Calculated properties

According to harmonic transition-state theory on r²SCAN+rVV10//rev-vdW-DF2, the reaction H2O* → OH* + H* on Mo(110) with 1.1 toluene per nm² preadsorbed (1.75 nm² cell) (remark: the same calculation in rev-vdW-DF2 missed its lab check on clean surfaces' barriers; any barrier to entering the layer is left out) has a log₁₀ of the reaction probability per gas-surface collision at 300 °C, without blocking by the layer of 0.0.